{"compound": "tetragonal HfTaC2", "space_group": "P4/nmm", "system": "(001)-oriented surface, 9.0 Å thick film", "method": "optB88-vdW", "remark": "doubtful: it includes the strain energy of another functional's geometry", "surface energy [J/m^2]": 2.01}